Simulation summary

Calculations on interstitial H (H_i) in ordered Mg0.5Zn0.5O (#26) (atomically ordered alloy) with DD-RSH-CAM yield a nearest-neighbour distance d_NN of H (neighbour: O), charge +1 of 0.94 Å and a nearest-neighbour distance d_NN of H (neighbour: Zn), charge -1 of 1.79 Å.